Simulation summary

compound; space group; method; result
Al5P3As2; I-4m2; PBEsol+D3(BJ); bulk modulus B 83 GPa
HfTa; I41/amd; DFT-PBE; atomic volume 20.0 Å³/atom